Calculated properties

Compound  Symmetry  System  Theory  Remark  Result
MgHfTiO5  C2/m  -  DFT (PBEsol)  doubtful  directional harmonic mean hole mass ⟨1/m_h*⟩⁻¹ 1.044 m_0
Rb4B4Se9S3  P1  -  DFT (r2SCAN)  -  directional harmonic mean hole mass ⟨1/m_h*⟩⁻¹ 1.242 m_0; ΔE_mix vs. P21/c RbBSe3 and P21/c RbBS3 1.478 meV atom⁻¹
Ga5PAs4  R3m  -  DFT (PBE)  -  directional harmonic mean hole mass ⟨1/m_h*⟩⁻¹ 0.066 m_0
TiSiC2  P63mc  -  DFT (PBEsol)  -  directional harmonic mean hole mass ⟨1/m_h*⟩⁻¹ 0.718 m_0; G_Hill 75.59 GPa; aggregate Young's modulus Y (VRH) 199.8 GPa; elastic modulus C11 343.2 GPa; elastic modulus C12 126.8 GPa
lithium gold iodide (LiAuI4)  P21/c  nanosheet, 1L  PBE+D3(BJ)  -  directional harmonic mean hole mass ⟨1/m_h*⟩⁻¹ 0.751 m_0
bulk Janus 3R-MoSSe  -  nanosheet, 1L  PBE+D3(BJ)  -  directional harmonic mean hole mass ⟨1/m_h*⟩⁻¹ 0.669 m_0
ScSbSe2Te  R3m  nanosheet, 1L  PBE+D3(BJ)  -  directional harmonic mean hole mass ⟨1/m_h*⟩⁻¹ 0.213 m_0
indium gallium selenide (InGaSe2)  P63mc  nanosheet, 1L  PBE+D3(BJ)  doubtful  directional harmonic mean hole mass ⟨1/m_h*⟩⁻¹ 3.410 m_0
La8O4SeS7  P1  -  PBE+D3(BJ)  doubtful  directional harmonic mean hole mass ⟨1/m_h*⟩⁻¹ 1.371 m_0
MoSeTe  P-3m1  nanosheet, 1L  rev-vdW-DF2  -  directional harmonic mean hole mass ⟨1/m_h*⟩⁻¹ 0.852 m_0
scandium aluminum gallium oxide (Sc2AlGaO6)  R3  -  LAK  doubtful  directional harmonic mean hole mass ⟨1/m_h*⟩⁻¹ 1.162 m_0
CdSnSiGeO7  P1  -  DFT (PBEsol)  doubtful  directional harmonic mean hole mass ⟨1/m_h*⟩⁻¹ 2.225 m_0
InTe  R3m  sheet, 2 layers  PBE+D3  -  directional harmonic mean hole mass ⟨1/m_h*⟩⁻¹ 1.052 m_0
Mg2Cd2ZnS3Se2  P1  -  DFT (r2SCAN)  -  directional harmonic mean hole mass ⟨1/m_h*⟩⁻¹ 0.742 m_0; ΔE_mix vs. Imm2 Cd4ZnS3Se2 and Imm2 Mg4ZnS3Se2 -0.331 meV atom⁻¹
In2TeS  Pmn21  -  RPBE  -  directional harmonic mean hole mass ⟨1/m_h*⟩⁻¹ 0.408 m_0
Sn2SSe  P21/m  nanosheet, 1L  rev-vdW-DF2  -  directional harmonic mean hole mass ⟨1/m_h*⟩⁻¹ 0.295 m_0
platinum sulfide (PtS2)  P-3m1  nanosheet, 2 layers thick  MS2  -  directional harmonic mean hole mass ⟨1/m_h*⟩⁻¹ 0.524 m_0
Al7InP3As2Sb3  Pm  -  vdW-DF-C09  -  directional harmonic mean hole mass ⟨1/m_h*⟩⁻¹ 0.230 m_0
W2MoS5Se  Cm  -  DFT (PBE)  -  directional harmonic mean hole mass ⟨1/m_h*⟩⁻¹ 0.778 m_0
silver aluminum telluride (AgAlTe2)  I-42d  -  DFT (PBE)  -  directional harmonic mean hole mass ⟨1/m_h*⟩⁻¹ 0.241 m_0
lithium copper mercury iodide (LiCuHgI4)  P222  -  SCAN  -  directional harmonic mean hole mass ⟨1/m_h*⟩⁻¹ 0.837 m_0
monoclinic InSe  -  nanosheet, 4 layers thick  PBE+D3(BJ)  -  directional harmonic mean hole mass ⟨1/m_h*⟩⁻¹ 1.016 m_0
BN  P-6m2  sheet, 2 layers  DFT (LDA)  -  directional harmonic mean hole mass ⟨1/m_h*⟩⁻¹ 1.206 m_0
indium gallium selenide (InGa5Se6)  Cm  -  DFT (LDA)  -  directional harmonic mean hole mass ⟨1/m_h*⟩⁻¹ 0.176 m_0
lanthanum aluminum oxide (La3AlO6)  Cmc21  -  DFT (PBEsol)  doubtful  directional harmonic mean hole mass ⟨1/m_h*⟩⁻¹ 2.090 m_0
cadmium mercury zinc telluride (Cd2Hg3ZnTe6)  Cm  -  WC  doubtful: the gap is so narrow that the bands may be inverted  directional harmonic mean hole mass ⟨1/m_h*⟩⁻¹ 0.061 m_0
Cs2NaGaCl6  R-3m  -  r2SCAN+D3(BJ)  -  directional harmonic mean hole mass ⟨1/m_h*⟩⁻¹ 2.071 m_0
aluminum chloride (AlCl3)  C2/m  nanosheet, 1L  vdW-DF-cx  doubtful  directional harmonic mean hole mass ⟨1/m_h*⟩⁻¹ 1.998 m_0
InAl2GaP4  Cm  -  DFT (PBEsol)  -  directional harmonic mean hole mass ⟨1/m_h*⟩⁻¹ 0.322 m_0
aluminum gallium nitride (Al5GaN6)  P31m  -  DFT (PBE)  -  directional harmonic mean hole mass ⟨1/m_h*⟩⁻¹ 0.638 m_0; G_Hill 118.4 GPa; aggregate Young's modulus Y (VRH) 294.2 GPa; highest Γ-point phonon frequency of the simulation cell 709.1 1/cm; ΔE_mix vs. P63mc GaN and P63mc AlN 2.420 meV atom⁻¹; VRH Poisson's ratio 0.243
W2SSe3  C2/m  -  GLLB-SC  -  directional harmonic mean hole mass ⟨1/m_h*⟩⁻¹ 0.872 m_0
indium gallium arsenide (InGa4As5)  I-4  -  DFT (PBEsol)  doubtful: the gap is so narrow that the bands may be inverted  directional harmonic mean hole mass ⟨1/m_h*⟩⁻¹ 0.038 m_0